- tetragonal TlI in I4/mmm, neutral Tl interstitial, 32-atom simulation cell, +1% equibiaxial strain parallel to (001): PBEsol (remark: doubtful) total spin magnetic moment of the cell 0.208 μB, maximum spin magnetic moment on a single atom 0.025 μB
- orthorhombic SrAg<sub>2</sub>ZrTe<sub>4</sub> in Cmm2, substitutional Ca on the Ag site, substituted fraction x = 1/8: MACE-MPA-0 (machine-learned potential) substitutional energy -2.90 eV
- HfTi3Si8 in C222: PET-OMat-S (machine-learned potential) cell volume per atom 14.7 Å3/atom
- orthorhombic KYCdAs<sub>2</sub> in Cmc2<sub>1</sub>: AM05 hole effective mass (harmonic mean over directions) 0.362 m₀
- β-LiGaO<sub>2</sub>, (100)-oriented surface, film 8.1 angstroms in thickness: PBEsol surface formation energy 1.36 J/m2
- monoclinic Y<sub>2</sub>TaNbO<sub>8</sub> in C2, neutral Y vacancy (site 1 of 2), supercell of 24 atoms: PBEsol total spin magnetic moment of the cell 2.999 μB, maximum spin magnetic moment on a single atom 0.537 μB
- L12 LaSn3 in Pm-3m, Sr substituting for La, 1 in 8: PBEsol substitutional energy 0.81 eV
- orthorhombic GaAl<sub>2</sub>As<sub>3</sub> in Imm2, (100)-oriented surface, film 8.1 angstroms in thickness: LDA calculated E<sub>g</sub> (direct) 1.368 eV